Formula, Symmetry, System, experimental value, Functional, Result
Ge8SSe7, "Cm, #8", biaxially strained by +2.4% in the (001) plane, -, rev-vdW-DF2, cell parameter a 8.999 Å; unit cell dimension b 7.902 Å; c-axis lattice parameter 10.81 Å; theoretical density 5.035 g/cm^3; mean nearest-neighbour distance 2.553 Å; shortest S–neighbor distance in the first coordination shell 2.443 Å
RuIrO4, "P-421m, #113", biaxially strained by -3% in the (110) plane, -, r2SCAN, density of states within about 0.4 eV of the Fermi energy 0.442 states/eV per atom; ΔE vs. the undeformed cell 47.50 meV atom⁻¹; average in-plane stress (σxx + σyy)/2 (tensile > 0) -24.97 GPa
AuScZr2O6, "Pmm2, #25", -, -, GW (G0W0 from PBE), calculated band-gap energy 2.69 eV
alpha-Si3N4, -, -, "Si3N4 (amorphous): electron mass = 0.5 m_e (film, approximate value)", PBE+D3(BJ), me* 0.71 m_e